(010) CoWP surface (space group Pnma), 3.7 Å slab | BLYP (remark: doubtful: it includes the strain energy of another functional's geometry) | surface energy σ 1.63 J m-2
PbBr2 (space group P3m1) | HSE06@PBE | computed electronic band gap 3.29 eV; vs experiment: PbBr2 (Pnma): band gap 4.23 eV (from exciton spectrum)
InScZnO4 (space group R3m), (11-20) surface, 5.1 Å film | GGA-PBEsol | CBM depth below vacuum 3.69 eV
(100) CsCrCl3 surface (space group C2/m), 12.4 Å slab | r²SCAN (remark: not the ground state) | CBM depth below vacuum 2.71 eV
(100) PtIrSi2 surface (space group Pmn21), 7.1 Å slab | PBE+rVV10L | density of states within about 0.4 eV of the Fermi energy 0.442 states/eV per atom
CaAsP2 (space group C2/m) | PET-OMAD-S (machine-learned potential) | G_VRH 30.00 GPa | E_VRH 75.11 GPa | frequency of the highest optical mode at Γ in the computed cell 428.8 cm^-1 | ΔH_mix relative to CaAs3 (C2/m) and CaP3 (C2/m) 33.07 meV per atom | Hill-averaged Poisson ratio 0.252 | speed of sound (longitudinal, polycrystalline) 4.996 km/s
CaPbF4 (space group R-3m), In substituting for Pb, under -1% of biaxial strain in the (0001) plane ({111} on the underlying cubic axes), 1 in 4 | GGA-PBE | total spin magnetic moment of the cell 1 μ_B | maximum site-projected spin moment 0.826 μ_B
TaNbCN (space group P-6) | PET-OMat-S (machine-learned potential) | C44 152.0 GPa | Hill-averaged Poisson ratio 0.273
Sr2TiNbO6 (space group I4/m), scandium incorporated on the strontium sublattice, 1 in every 6 substituted | GGA-PBEsol | cell parameter a 5.543 angstrom | cell length c 7.886 angstrom | ⟨d⟩ from the doped site to its 12 NNs 2.685 angstrom | relative change in volume per atom -1.841 %
Sn5SiGe6 (space group P31m), carbon incorporated on the germanium sublattice (site 1 of 3), 1 in every 18 substituted | r²SCAN | cell parameter a 7.278 angstrom | cell length c 6.928 angstrom | ⟨d⟩ from the doped site to its 4 NNs 2.236 angstrom | relative change in volume per atom -3.242 %
AlB2P3 (space group P3m1), (11-20) surface, 8.5 Å film | HSEsol | ionization potential 5.70 eV
alpha-Ta, neutral interstitial oxygen, 32 atoms/cell | GGA-PBE | density of states within about 0.4 eV of the Fermi energy 1.139 states/eV per atom
BaSn5 (space group P6/mmm), germanium incorporated on the tin sublattice (4-fold site), 3.33% Ge-doped | GGA-PBE | density of states within about 0.4 eV of the Fermi energy 0.464 states/eV per atom
(100) ordered Zr0.5Hf0.5O2 surface (space group I-4m2), 4.0 Å slab | revPBE | ionization potential 7.07 eV
(010) TiGeSi surface (space group Imm2), 3.5 Å slab | vdW-DF-C09 (remark: doubtful: it includes the strain energy of another functional's geometry) | surface energy σ 1.63 J m-2
KNa2N9 (space group C2/m) | PET-OMat-S (machine-learned potential) | atomic volume 17.0 Å^3/atom
ordered Ba0.5Sr0.25Ca0.25TiO3 (space group I4/mmm) | rigid-ion Morse (force field) | θD from elastic constants 586.2 K
ordered GaTe0.5Se0.125S0.375 (space group P3m1) | PET-OMat-S+D3(BJ) (machine-learned potential) (remark: doubtful: the cell and its end members may not have kept one structure) | ΔH_mix relative to Ga2TeSe (P-6m2) and Ga2TeS (P-6m2) 1.592 meV per atom
ZrSn2S6 (space group C2/m) | r²SCAN+D3(BJ) | average interlayer distance d 5.923 angstrom
MoReSe4 (space group Cm) | PBE+D3(BJ) | formation enthalpy -0.41 eV per atom
(010) In3P2Sb surface (space group Imm2), 19.4 Å slab | RPBE+D3 | computed Eg^dir 0.461 eV
(11-20) Ni2In-type Zr2Al surface, 4.9 Å slab | GGA-PBE | density of states within about 0.2 eV of the Fermi energy 1.581 states/eV per atom
Si2GeC (space group P-4m2) | GGA-PBEsol | atomic volume 14.9 Å^3/atom
CdI2-type HfSe2, freestanding sheet, 1 monolayer | PBE+D3(BJ) | formation enthalpy -1.23 eV per atom